| Compound | Space group | Theory | Result |
|---|---|---|---|
| Sc6Rh2Au | Immm | r2SCAN | ε$_2$^inter(3 eV) 11; ε$_2$^inter(5 eV) 7.6 |
| AgSbSe2 | R-3m | r2SCAN | ε$_2$^inter(3 eV) 29; ε$_2$^inter(5 eV) 3.1 |
| Ti$_2$VCo | Fm$\bar{3}$m, cubic | r2SCAN | ε$_2$^inter(3 eV) 26; ε$_2$^inter(5 eV) 8.4 |
| TiNi$_{12}$Sn$_3$ | P4/mmm, tetragonal | r2SCAN | ε$_2$^inter(3 eV) 12; ε$_2$^inter(5 eV) 7.8 |
| Ba$_2$Zn$_3$AlSn$_4$ | P$\bar{4}$m2, tetragonal | r2SCAN | ε$_2$^inter(0.5 eV) 24; ε$_2$^inter(0.75 eV) 18; ε$_2$^inter(1 eV) 18; ε$_2$^inter(1.25 eV) 18; ε$_2$^inter(1.5 eV) 19; ε$_2$^inter(2 eV) 25 |
| YbOs$_2$Al$_{10}$ | Cmcm, orthorhombic | r2SCAN | ε$_2$^inter(3 eV) 21; ε$_2$^inter(5 eV) 11 |
| La$_6$RuIr$_2$Pt | R3, rhombohedral | r2SCAN | ε$_2$^inter(3 eV) 15; ε$_2$^inter(5 eV) 7.8 |
| HfTaMnFe | F-43m | r2SCAN | ε$_2$^inter(0.5 eV) 45; ε$_2$^inter(0.75 eV) 23; ε$_2$^inter(1 eV) 19; ε$_2$^inter(1.25 eV) 19; ε$_2$^inter(1.5 eV) 25; ε$_2$^inter(2 eV) 25 |
| C14 HfFe$_2$ | P6$_3$/mmc, hexagonal | r2SCAN | ε$_2$^inter(0.5 eV) 30; ε$_2$^inter(0.75 eV) 47; ε$_2$^inter(1 eV) 37; ε$_2$^inter(1.25 eV) 33; ε$_2$^inter(1.5 eV) 34; ε$_2$^inter(2 eV) 30 |
| La$_2$Rh$_4$ZnSi$_3$ | P$\bar{4}$m2, tetragonal | r2SCAN | ε$_2$^inter(3 eV) 13; ε$_2$^inter(5 eV) 7.8 |
| MgHf$_3$In$_4$ | Pmna, orthorhombic | r2SCAN | ε$_2$^inter(3 eV) 18; ε$_2$^inter(5 eV) 8.8 |
| LiIrPt$_2$ | Cmmm, orthorhombic | r2SCAN | ε$_2$^inter(3 eV) 9.7; ε$_2$^inter(5 eV) 6.2 |
| La$_4$RhPSe$_2$ | P2/m, monoclinic | r²SCAN+rVV10 | ε$_2$^inter(0.5 eV) 32; ε$_2$^inter(0.75 eV) 13; ε$_2$^inter(1 eV) 6.6; ε$_2$^inter(1.25 eV) 4.1; ε$_2$^inter(1.5 eV) 4.1; ε$_2$^inter(2 eV) 7.5 |
| CaPd$_7$Te$_2$ | I4/mmm, tetragonal | r2SCAN | ε$_2$^inter(0.5 eV) 35; ε$_2$^inter(0.75 eV) 29; ε$_2$^inter(1 eV) 23; ε$_2$^inter(1.25 eV) 20; ε$_2$^inter(1.5 eV) 17; ε$_2$^inter(2 eV) 16 |
| BaNiSn$_2$Ge | I4mm, tetragonal | r2SCAN | ε$_2$^inter(3 eV) 14; ε$_2$^inter(5 eV) 6.8 |
| SrTiGe$_3$ | P6$_3$/mmc, hexagonal | r2SCAN | ε$_2$^inter(0.5 eV) 36; ε$_2$^inter(0.75 eV) 34; ε$_2$^inter(1 eV) 29; ε$_2$^inter(1.25 eV) 29; ε$_2$^inter(1.5 eV) 22; ε$_2$^inter(2 eV) 16 |